With ωB97M-V/SMD//B3LYP-D4, we obtain for the aqueous cleavage of the Si-O bond of Si(OH)F2-OH by HF2⁻ with NH4⁺ (3 further explicit waters, etchant at 1 mol/L, its parts already together, associative path) (remark: this method missed its lab check) a Gibbs energy of the reactant complex relative to the separated reactants (25 °C) of 11.9 kJ/mol, a Gibbs energy of the first transition state relative to the separated reactants (Si-F forms and H transfer, 25 °C) of 25.8 kJ/mol, a Gibbs energy of the first intermediate relative to the separated reactants (adduct, 25 °C) of -6.6 kJ/mol, a Gibbs energy of the second intermediate relative to the separated reactants (adduct, 25 °C) of 11.5 kJ/mol, a Gibbs energy of the third transition state relative to the separated reactants (Si-O breaks, 25 °C) of 26.7 kJ/mol and a Gibbs energy of the product complex relative to the separated reactants (25 °C) of -22.4 kJ/mol.
With ωB97M-V/C-PCM//B3LYP-D4, we obtain for the ZrF3-NH2 + H3O⁺ acid hydrolysis reaction (aq, Zr–N cleavage, cluster model of oxidized Zr nitride surface) (hydrolytic pathway, 1 M etchant, 3 added explicit waters) (remark: this method missed its lab check; includes the metal's uptake of water; the metal may hold too few waters) a Gibbs energy of the reactant complex relative to the separated reactants (25 °C) of -183.3 kJ/mol, a Gibbs energy of the transition state relative to the separated reactants (Zr-N breaks and H transfer, 25 °C) of -145.5 kJ/mol and a Gibbs energy of the product complex relative to the separated reactants (25 °C) of -202.5 kJ/mol.
With LC-ωPBE-D3(BJ)/SMD//B3LYP-D4, we obtain for OH⁻ attack on a SiH2(GeH3)-GeH3 cluster representing SiGe with Si–Ge bond rupture in aqueous medium (1 extra explicit H2O, 1 M etchant, associative mechanism) (remark: this method missed its lab check; with so few waters the separated reactants lie too high, so the etchant seems too reactive) a Gibbs energy of the reactant complex relative to the separated reactants (25 °C) of 26.2 kJ/mol, a Gibbs energy of the first transition state relative to the separated reactants (Si-O forms, 25 °C) of 44.7 kJ/mol, a Gibbs energy of the first intermediate relative to the separated reactants (adduct, 25 °C) of 9.4 kJ/mol, a Gibbs energy of the second transition state relative to the separated reactants (Si-Ge breaks, 25 °C) of 31.6 kJ/mol, a Gibbs energy of the second intermediate relative to the separated reactants (with the bond broken and a new group on the center, 25 °C) of 3.0 kJ/mol and a Gibbs energy of the third transition state relative to the separated reactants (H transfer, 25 °C) of 11.5 kJ/mol.
Calculations on aqueous-phase scission of the titanium–oxygen bond in Ti(OH)3-OTi(OH)3 (a molecular model for TiO2) by HBr (3 extra explicit H2O, [preassociated etchant] = 1 M, via initial coordination of the entering group to the metal) with r2SCAN-D4/SMD//B3LYP-D4 (remark: this method missed its lab check; includes the metal's uptake of water; the metal may hold too few waters; forms with a further bridge, which can be much lower, were left out) yield a Gibbs energy of the reactant complex relative to the separated reactants (25 °C) of -31.4 kJ/mol, a Gibbs energy of the first transition state relative to the separated reactants (Ti-Br forms, 25 °C) of 12.0 kJ/mol, a Gibbs energy of the intermediate relative to the separated reactants (with the bond whole and a new group other than water on the metal, 25 °C) of 13.1 kJ/mol and a Gibbs energy of the product complex relative to the separated reactants (25 °C) of 17.5 kJ/mol.
With LC-ωPBE-D3(BJ)/SMD//B3LYP-D4, we obtain for the aqueous oxidation of the Si-Si bond of SiHF-Si on an edge of a ten-atom cage cut from silicon and capped with H, as on a (100) face (a cluster model of silicon) by peracetic acid with HF (3 further explicit waters, etchant at 1 mol/L, its parts already together, multistep oxidation) (remark: this method missed its lab check) a Gibbs energy of the reactant complex relative to the separated reactants (25 °C) of 15.4 kJ/mol, a Gibbs energy of the intermediate relative to the separated reactants (adduct, 25 °C) of 47.1 kJ/mol, a Gibbs energy of the second transition state relative to the separated reactants (Si-O forms, Si-Si breaks, O-O breaks and H transfer, 25 °C) of 89.4 kJ/mol and a Gibbs energy of the product complex relative to the separated reactants (25 °C) of -484.3 kJ/mol.
With LC-ωPBE-D3(BJ)/SMD//B3LYP-D4, we obtain for the aqueous oxidation of the Si-As bond of SiF3-AsH2 (a cluster model of arsenic-doped silicon) by peracetic acid (3 more waters included explicitly, 1 mol dm⁻³ etchant, oxidation proceeds stepwise) (remark: this method missed its lab check) a Gibbs energy of the reactant complex relative to the separated reactants (25 °C) of 34.5 kJ/mol, a Gibbs energy of the first transition state relative to the separated reactants (Si-O forms and H transfer, 25 °C) of 38.3 kJ/mol, a Gibbs energy of the intermediate relative to the separated reactants (adduct, 25 °C) of 25.4 kJ/mol, a Gibbs energy of the second transition state relative to the separated reactants (As-O forms, Si-As breaks, O-O breaks and H transfer, 25 °C) of 84.5 kJ/mol and a Gibbs energy of the product complex relative to the separated reactants (25 °C) of -384.1 kJ/mol.
Calculations on ethylenediamine-promoted aqueous Si-C bond breaking by H2O in the Si(OSiH3)(OH)2-CH3 cluster model of low-k carbon-doped oxide (associative attack at 1 molar etchant, with 3 more water molecules included explicitly) with r2SCAN-D4/SMD//B3LYP-D4 (remark: this method missed its lab check) yield a Gibbs energy of the reactant complex relative to the separated reactants (25 °C) of -3.3 kJ/mol, a Gibbs energy of the first transition state relative to the separated reactants (Si-O forms and H transfer, 25 °C) of 54.0 kJ/mol, a Gibbs energy of the intermediate relative to the separated reactants (adduct, 25 °C) of 44.1 kJ/mol, a Gibbs energy of the second transition state relative to the separated reactants (Si-C breaks and H transfer, 25 °C) of 137.1 kJ/mol and a Gibbs energy of the product complex relative to the separated reactants (25 °C) of -94.9 kJ/mol.
Calculations on the breaking of the Si-N bond by OH⁻(aq) in SiN_x modeled as the cluster SiF3-NHSiH3 (no extra explicit H2O, [etchant] = 1 M, associative mechanism) with DLPNO-CCSD(T)/CBS//B3LYP-D4 plus ωB97M-V/SMD solvation (remark: this method missed its lab check; with so few waters the separated reactants lie too high, so the etchant seems too reactive) yield a Gibbs energy of the reactant complex relative to the separated reactants (25 °C) of -45.8 kJ/mol, a Gibbs energy of the first transition state relative to the separated reactants (Si-O forms and H transfer, 25 °C) of 10.9 kJ/mol, a Gibbs energy of the intermediate relative to the separated reactants (adduct, 25 °C) of -125.9 kJ/mol, a Gibbs energy of the second transition state relative to the separated reactants (Si-N breaks and H transfer, 25 °C) of -6.7 kJ/mol and a Gibbs energy of the product complex relative to the separated reactants (25 °C) of -102.7 kJ/mol.